When Ni on Si's site at the Frank partial of interstitial type in Si [Fd-3m] (Burgers vector 1/3⟨111⟩, line along ⟨110⟩, fault plane (111), core structure: 5/7 ring, with every atom fourfold, one defect per 15.4 Å of line) is calculated with DFT (r2SCAN), the Ni nearest-neighbour distance at the dislocation core (q = 0) is 2.22 Å, the Löwdin charge on Ni at the dislocation core in charge state 0 is 0.55 e, the lowest-energy site to core center distance (q = 0) is 1.1 Å and the excess Voronoi cell volume in the defect-free core at its preferred segregation site (charge state 0) is -3.9 %.